crystal & space group & theory & volume [Å³ per atom] \\
\hline
BaSi$_6$N$_8$O & Imm2 & GGA-PBEsol & 12 \\